{"formula": "orthorhombic Cs₂Pb₂Br₅I", "sg": "#65", "case": "-0.8% (010) biaxial strain", "xc": "PET-OMat-S (machine-learned potential)", "strain energy [meV per atom]": 0.829, "average of the two in-plane principal stresses (tension taken as positive) [GPa]": -0.374}
{"formula": "Si5C3", "sg": "Cm", "case": "-2.4% biaxial strain in the (001) plane", "xc": "Tersoff (force field)", "strain energy [meV per atom]": 14.17, "average of the two in-plane principal stresses (tension taken as positive) [GPa]": -7.966}
{"formula": "rock-salt InSb", "sg": "Fm-3m", "case": "-1% uniaxial strain along [111]", "xc": "r2SCAN", "strain energy [meV per atom]": -0.001, "applied uniaxial stress (σ > 0 for tension) [GPa]": -0.119}
{"formula": "orthorhombic SrFe₂ZrO₆", "sg": "#44", "case": "-0.5% (001) biaxial strain", "xc": "rigid-ion Morse (force field)", "strain energy [meV per atom]": 0.478, "average of the two in-plane principal stresses (tension taken as positive) [GPa]": -1.327}
{"formula": "orthorhombic Ga₂Al₂P₃As", "sg": "#38", "case": "uniaxial strain ∥ [010]: -2.4%", "xc": "GFN1-xTB (tight binding)", "strain energy [meV per atom]": 3.838, "applied uniaxial stress (σ > 0 for tension) [GPa]": -2.421}
{"formula": "trigonal CoAgCu₂Al₆", "sg": "#156", "case": "uniaxial strain ∥ [0001]: +0.8%", "xc": "SevenNet-l3i5 (machine-learned potential)", "strain energy [meV per atom]": 0.292, "applied uniaxial stress (σ > 0 for tension) [GPa]": 0.762}
{"formula": "Ga3AlAs4", "sg": "Amm2", "case": "+2.25% shear strain between [100] and [010]", "xc": "GFN1-xTB (tight binding)", "strain energy [meV per atom]": 0.750, "shear component of the stress tensor [GPa]": 0.458}
{"formula": "trigonal LiAlS₂", "sg": "#156", "case": "-1.5% (0001) biaxial strain", "xc": "PBEsol", "strain energy [meV per atom]": 3.307, "average of the two in-plane principal stresses (tension taken as positive) [GPa]": -1.731}
{"formula": "FePd", "sg": "R-3m", "case": "-1% biaxial strain in the (0001) plane", "xc": "MEAM (force field)", "strain energy [meV per atom]": 2.917, "average of the two in-plane principal stresses (tension taken as positive) [GPa]": -3.508}
{"formula": "monoclinic TiAl", "sg": "#10", "case": "under +3% shear between [001] and [010]", "xc": "PET-MAD-S 1.6 (machine-learned potential)", "strain energy [meV per atom]": 3.464, "shear component of the stress tensor [GPa]": 2.280}
{"formula": "diamond (C)", "case": "-0.5% (111) biaxial strain", "xc": "r²SCAN+D3(BJ)", "strain energy [meV per atom]": 1.388, "average of the two in-plane principal stresses (tension taken as positive) [GPa]": -6.662}
{"formula": "tetragonal Ba₂ZrTiO₆", "sg": "#123", "case": "+2% (100) biaxial strain", "xc": "PET-OMat-S+D3(BJ) (machine-learned potential)", "strain energy [meV per atom]": 10.95, "average of the two in-plane principal stresses (tension taken as positive) [GPa]": 6.111}
{"formula": "hexagonal InSn", "sg": "#194", "case": "-0.5% (11-20) biaxial strain", "xc": "PBE+D3(BJ)", "strain energy [meV per atom]": 0.197, "average of the two in-plane principal stresses (tension taken as positive) [GPa]": -0.187}
{"formula": "hexagonal-diamond Ge", "sg": "#194", "case": "+1.2% (0001) biaxial strain", "xc": "LAK", "strain energy [meV per atom]": 3.561, "average of the two in-plane principal stresses (tension taken as positive) [GPa]": 1.882}
{"formula": "orthorhombic SnGe₃O₈", "sg": "#47", "case": "+1.5% (001) biaxial strain", "xc": "rigid-ion Morse (force field)", "strain energy [meV per atom]": 8.735, "average of the two in-plane principal stresses (tension taken as positive) [GPa]": 9.040}
{"formula": "trigonal MgZn₅O₆", "sg": "#164", "case": "uniaxial strain ∥ [11-20]: -1%", "xc": "PET-OMAD-S (machine-learned potential)", "strain energy [meV per atom]": 0.683, "applied uniaxial stress (σ > 0 for tension) [GPa]": -2.281}
{"formula": "rhombohedral MgHgSe₂", "sg": "#160", "case": "-1.6% (0001) biaxial strain", "xc": "PBE", "strain energy [meV per atom]": 3.695, "average of the two in-plane principal stresses (tension taken as positive) [GPa]": -1.289}
{"formula": "tetragonal SrVBi₂", "sg": "#139", "case": "-1.5% (001) biaxial strain", "xc": "SevenNet-0 (machine-learned potential)", "strain energy [meV per atom]": 3.111, "average of the two in-plane principal stresses (tension taken as positive) [GPa]": -1.089}
{"formula": "Janus SnSSe", "sg": "P3m1", "case": "+1.5% biaxial strain in the (0001) plane", "xc": "PET-MAD-S 1.6+D3(BJ) (machine-learned potential)", "strain energy [meV per atom]": 4.864, "average of the two in-plane principal stresses (tension taken as positive) [GPa]": 2.085}
{"formula": "orthorhombic In₄P₃Sb", "sg": "#38", "case": "uniaxial strain ∥ [010]: +1.2%", "xc": "LDA", "strain energy [meV per atom]": 0.968, "applied uniaxial stress (σ > 0 for tension) [GPa]": 0.954}
{"formula": "Ga2Al4As3Sb3", "sg": "Cm", "case": "+2.25% shear strain between [100] and [010]", "xc": "MACE-MPA-0 (machine-learned potential)", "strain energy [meV per atom]": 1.583, "shear component of the stress tensor [GPa]": 0.852}
{"formula": "tetragonal MnFePtNi₉", "sg": "#99", "case": "-1.6% (110) biaxial strain", "xc": "MACE-MPA-0 (machine-learned potential)", "strain energy [meV per atom]": 7.469, "average of the two in-plane principal stresses (tension taken as positive) [GPa]": -6.527}
{"formula": "orthorhombic W₂MoO₉", "sg": "#65", "case": "uniaxial strain ∥ [100]: -2%", "xc": "PET-OMat-S (machine-learned potential)", "strain energy [meV per atom]": 6.687, "applied uniaxial stress (σ > 0 for tension) [GPa]": -6.951}
{"formula": "trigonal TiSn₂S₅Se", "sg": "#156", "case": "uniaxial strain ∥ [0001]: +0.75%", "xc": "rev-vdW-DF2", "strain energy [meV per atom]": 0.027, "applied uniaxial stress (σ > 0 for tension) [GPa]": 0.189}
{"formula": "hexagonal close-packed Ru", "case": "+3% (10-10) biaxial strain", "xc": "EAM (force field)", "strain energy [meV per atom]": 28.18, "average of the two in-plane principal stresses (tension taken as positive) [GPa]": 14.19}
{"formula": "orthorhombic WTi₃O₈", "sg": "#21", "case": "-3% (010) biaxial strain", "xc": "SevenNet-l3i5 (machine-learned potential)", "strain energy [meV per atom]": 14.79, "average of the two in-plane principal stresses (tension taken as positive) [GPa]": -6.184}
{"formula": "MnTe", "sg": "Cmcm", "case": "-2% uniaxial strain along [010]", "xc": "MACE-MPA-0 (machine-learned potential)", "remark": "doubtful: it relaxed to a cell whose proportions differ from the given one's by over 8%", "strain energy [meV per atom]": 1.373, "applied uniaxial stress (σ > 0 for tension) [GPa]": -0.921}
{"formula": "Hg4TeSe3", "sg": "P-43m", "case": "+3% biaxial strain in the (001) plane, other dimensions held", "xc": "PBEsol", "strain energy [meV per atom]": 15.78, "average of the two in-plane principal stresses (tension taken as positive) [GPa]": 2.638}
{"formula": "YSc2N3", "sg": "C2/m", "case": "+3% biaxial strain in the (100) plane, other dimensions held", "xc": "PBE", "strain energy [meV per atom]": 29.40, "average of the two in-plane principal stresses (tension taken as positive) [GPa]": 12.11}
{"formula": "hexagonal CeZn₅", "sg": "#191", "case": "+1.2% (11-20) biaxial strain", "xc": "PET-OMat-S (machine-learned potential)", "strain energy [meV per atom]": 2.031, "average of the two in-plane principal stresses (tension taken as positive) [GPa]": 1.475}
{"formula": "trigonal GaAlAsSb", "sg": "#156", "case": "under +1.8% shear between [1-100] and [0001]", "xc": "PET-OMAD-S (machine-learned potential)", "strain energy [meV per atom]": 0.689, "shear component of the stress tensor [GPa]": 0.469}
{"formula": "rhombohedral Yb₂RbTlS₂Se₂", "sg": "#160", "case": "-1.2% (0001) biaxial strain", "xc": "PET-OMat-S (machine-learned potential)", "strain energy [meV per atom]": 2.259, "average of the two in-plane principal stresses (tension taken as positive) [GPa]": -1.092}